DFT results

## propane adsorbed on bare Cu(111), associative (non-dissociative) adsorption at 1.14 nm⁻²
r2SCAN+rVV10 results
shortest bond from adsorbate H to surface Cu: 2.23 Å
largest change in C-H bond length on adsorption: 0.014 Å